crystal; symmetry; functional; remark; B/G ratio; v_l [km/s]; transverse sound velocity [km/s]; average sound velocity [km/s]; Θ_D [K]; κ_ph,min [W m-1 K-1]
Au5 Mg1 Te1; #123; DFT (r2SCAN); metallic, and in good metals electrons carry most of the heat; 4.87; 3.10; 1.24; 1.41; 155; 0.42